{"formula": "thortveitite-type manganese(II) diarsenate", "case": "(110)-oriented surface, d_slab = 5.2 Å", "xc": "HSE06", "remark": "not the ground state", "CBM depth below vacuum [eV]": 3.83}
{"formula": "Ru2Co2NiSi10", "sg": "C2/m", "case": "(100) surface, 9.1 Å film", "xc": "WC", "density of states within about 0.2 eV of the Fermi energy [states/eV per atom]": 0.426}